- Ga1 V2 Zn1 (space group P4/mmm, #123): r²SCAN resistivity times mean free path along worst axis 17.9 ×10⁻¹⁶ Ω m²